Calculations on rhombohedral CaLa2SnO6 (R3) with DFT (LDA) yield a hole mass (harmonic mean over directions) of 1.417 m_e. Calculations on Au4SnGe3As4 (P1) with DFT-HSE06 yield a hole mass (harmonic mean over directions) of 0.200 m_e and an energy of mixing from AuSnAs and AuGeAs in the C2 structure of 7.529 meV/atom.